Simulation summary

| Compound | Space group | Theory | Result |
|---|---|---|---|
| Ag4CuF7 | C2/m | DFT (r2SCAN) | nearest neighbours (Cu–F) 1.91 Å; nearest neighbours (Ag–F) 2.25 Å |
| Pd8Ge2Bi | #12 | DFT (r2SCAN) | nearest neighbours (Pd–Ge) 2.46 Å; nearest neighbours (Pd–Bi) 2.78 Å |